Calculations on SmHP₄O₁₂ in #2 with r2SCAN yield a bulk modulus of 33 GPa.

Calculations on Mg₂C (dimagnesium carbide) in #225 with r2SCAN yield a bulk modulus of 98 GPa. In the lab, it shows a bulk modulus of 87 GPa (cubic).

With r2SCAN, we obtain for Ca₄LaO(BO₃)₃ (lanthanum calcium oxyborate) in #8 a bulk modulus of 103 GPa.

Calculations on ordered Ga₀.₇₅Al₀.₂₅Se in #186 with r²SCAN+rVV10 yield a bulk modulus of 32 GPa.

Calculations on Y₄ScZn₅ in #123 with r2SCAN yield a bulk modulus of 68 GPa.

Calculations on NbPd₂Pt₂ in #12 with r2SCAN yield a bulk modulus of 235 GPa.

With r2SCAN, we obtain for Pr₂Pd₂Pb in #127 a bulk modulus of 80 GPa.

Calculations on Ca₂MgWO₆ (calcium magnesium tungstate) in #12 with r2SCAN yield a bulk modulus of 149 GPa.